Sc3ZnB4 [Pmmm]; r²SCAN; magnetic moment per atom 0.00 Bohr magnetons per atom
MnFe2Co [Fm-3m]; r²SCAN; magnetic moment per atom 2.70 Bohr magnetons per atom